According to PBEsol, Si: silicon with 1 F and 1 Sn added, and 3 Si removed, in charge state −1, structure 2808a6 has an E<sub>rel</sub> (start = 0) of -0.96 eV.